Calculated properties

At the MACE-MPA-0 (machine-learned potential) level, InGa2B2P5 in I-4m2 shows a lowest optical phonon at the zone centre (negative if imaginary) of 57.43 cm⁻¹.

According to LDA, CdMnCl₄ in No. 12 has a lowest optical phonon at the zone centre (negative if imaginary) of 57.17 cm⁻¹.

According to PBEsol, ThGaSi in No. 119 has a lowest optical phonon at the zone centre (negative if imaginary) of 87.25 cm⁻¹.

At the MEAM (force field) level, Ni₂Cu₃ in No. 12 shows a lowest optical phonon at the zone centre (negative if imaginary) of 178.3 cm⁻¹.

At the PBE level, HfZr₂N₃ in No. 164 shows a lowest optical phonon at the zone centre (negative if imaginary) of 118.4 cm⁻¹.

According to PET-OMat-S (machine-learned potential), CrFeTe₂ in No. 44 has a lowest optical phonon at the zone centre (negative if imaginary) of 72.45 cm⁻¹.

At the PET-OMat-S (machine-learned potential) level, TaVP2 in Imm2 shows a lowest optical phonon at the zone centre (negative if imaginary) of 174.0 cm⁻¹.

At the MACE-MPA-0 (machine-learned potential) level, Li₄Ag₂InBi in No. 160 shows a lowest optical phonon at the zone centre (negative if imaginary) of 36.99 cm⁻¹.

At the PET-OMat-S (machine-learned potential) level, Ca₃S₂Se in No. 187 shows a lowest optical phonon at the zone centre (negative if imaginary) of 97.49 cm⁻¹.

At the LDA level, HfGeO4 in Cmmm shows a lowest optical phonon at the zone centre (negative if imaginary) of 122.6 cm⁻¹.

According to PBEsol, PdNiSi₂ in No. 11 has a lowest optical phonon at the zone centre (negative if imaginary) of 128.0 cm⁻¹.

According to EAM (force field), Fe₂CoNi in No. 47 has a lowest optical phonon at the zone centre (negative if imaginary) of 84.21 cm⁻¹.